First-principles data

We ran HSE12+SOC on the (110) surface of Ti4FeRh (P4/mmm) (8.5 Å film) (remark: doubtful: it includes the strain energy of another functional's geometry) and found that its E_surf is 2.44 J/m2.
When tetragonal CeRu₄Sn₆ (001) (I4̄2m, tetragonal) (d_slab = 14.6 Å) is calculated with r2SCAN, the E_surf is 1.50 J/m2.
When tetragonal Na₃CrO₄ (100) (I4̄2m, tetragonal) (d_slab = 5.0 Å) is calculated with r2SCAN, the E_surf is 0.68 J/m2.
We ran PBEsol on orthorhombic Al₃PAs₂ (010) (Imm2, orthorhombic) (d_slab = 6.0 Å) and found that its E_surf is 0.88 J/m2.
When the (100) surface of BaBiS2F (P4/nmm) (10.3 Å film) is calculated with vdW-DF3-opt1 (remark: doubtful: it includes the strain energy of another functional's geometry), the E_surf is 0.67 J/m2.
When tetragonal HfTiTaPd (110) (P4mm, tetragonal) (d_slab = 4.6 Å) is calculated with HISS (remark: doubtful: it includes the strain energy of another functional's geometry), the E_surf is 2.00 J/m2.
When the (11-20) surface of Pt2Al3 (P-3m1) (8.4 Å film) is calculated with r2SCAN+rVV10 (remark: doubtful: it includes the strain energy of another functional's geometry), the E_surf is 1.77 J/m2.
When tetragonal La₂Rh₂In (100) (P4/mbm, tetragonal) (d_slab = 3.8 Å) is calculated with optB88-vdW (remark: doubtful: it includes the strain energy of another functional's geometry), the E_surf is 1.19 J/m2.